DFT results

Compound; Symmetry; Functional; Atomic volume [Å³ per atom]
RuGa2Sn; P42/mnm; DFT-r2SCAN; 18.8
KHg2ScO4; C2/m; DFT-r2SCAN; 17.6
TlTaS2; P63/mmc; DFT-PBEsol; 20.0
As3 Cl1 Hg2; C2/c; r²SCAN+rVV10; 24.7